First-principles data

MgZr₂TaN₄ (P2/m)
functional: DFT (r2SCAN)
average volume per atom: 11 Å³ per atom

Fe2O(CO3)2 (C2/c)
functional: r2SCAN+U+rVV10
average Bader charge of Fe: 1.92 e
average Bader charge of C: 2.39 e
average Bader charge of O: -1.23 e